Within r2SCAN, Na₅SbO₅ (C2/c, monoclinic) is found to have a volume of 13.9 Å³/atom.
Within r2SCAN, Tl₄CaCd₃F₁₂ (thallium calcium cadmium fluoride) (Im3̄m, cubic) is found to have a volume of 17.2 Å³/atom.